Calculated properties

When a neutral Mo interstitial in Ti2Mo2CN [I-4m2] (30-atom cell, from the pure elements) is calculated with PBE, the formation energy is 3.64 eV.